First-principles data

compound  space group  system  method  remark  surface energy [J/m2]
(10-10)-oriented Ba4CuZn3Si19 surface  R3c  -  r2SCAN  -  0.90
(210)-oriented barium metatantalate surface  P4/mmm  -  r2SCAN  -  1.02
(001)-oriented L-LiTa3O8 surface  -  -  r2SCAN  -  0.95
(111)-oriented thorium oxysulfide surface  P213  -  r²SCAN+rVV10  -  0.98
(100)-oriented thallium tungstate surface  P-1  -  r²SCAN+rVV10  -  0.27
(0001)-oriented InAs3O9 surface  R-3m  -  r²SCAN+rVV10  -  1.18
(01-12)-oriented NaSc(CO3)2 surface  R-3  -  r2SCAN  -  0.51
(001)-oriented Cs2Sr2Nb3O10 surface  I4/mmm  -  r²SCAN+rVV10  -  0.17
(01-15)-oriented SrCu9Al4 surface  R3c  -  r2SCAN  -  1.47
Li2FeAlO4  C2221  (332) surface  r²SCAN+U  may be polar  1.44
(001)-oriented Ba5Lu2Hf2O11F2 surface  I4/mmm  -  r2SCAN  -  0.35
(0001)-oriented CaAl2Te4 surface  R-3m  -  r²SCAN+rVV10  -  0.11
(201)-oriented PtGe3O8 surface  C2/m  -  r2SCAN  -  1.40
(0001)-oriented Be6BCl3F12 surface  R3m  -  r2SCAN  -  0.48
(210)-oriented Sr8O7 surface  Fm-3m  -  r2SCAN  -  0.75
(0001)-oriented Ni5Al4Ge2 surface  P-3m1  without spin polarization  r2SCAN  -  0.81
CuIrTe4  P21/c  (001) surface  r²SCAN+rVV10  -  0.70
GeSi3C4  P63mc  (10-10) surface  r²SCAN+rVV10  -  2.61
strontium chlorapatite (Sr5(PO4)3Cl)  -  (0001) facet  r2SCAN  may be polar  1.20
CuV2O6  P-1  (010) surface  r2SCAN  -  0.54
(120)-oriented AcTaO4 surface  P21/c  -  r2SCAN  -  0.71
(10-10)-oriented LaFe3Pt2 surface  P6/mmm  -  r2SCAN  -  1.49
(110)-oriented Li2PtGa surface  F-43m  -  r2SCAN  -  1.00
(10-11)-oriented Nb2S surface  P63/mmc  -  r²SCAN+D4  perhaps lowered by a distortion  1.69
(116)-oriented Cd3TeSe2 surface  I-4m2  -  r²SCAN+rVV10  -  0.42
(13-1)-oriented ammonium squarate surface  C2/m  -  r²SCAN+rVV10  -  0.34
(001)-oriented CsLa4Zn2GeAsO5 surface  P2/m  -  r2SCAN  -  0.32
Li4Pt7As6  Im-3m  (111) surface  r2SCAN  -  0.82
(10-17)-oriented KGdN2H2 surface  R-3m  -  r2SCAN  -  0.25
(10-10)-oriented Ta4PtC3 surface  P63/mmc  -  r2SCAN  -  2.08
(11-22)-oriented Hf10Ge7 surface  P-31m  -  r2SCAN  -  1.88
BiAuCl4  P4122  (112) surface  r2SCAN  -  0.10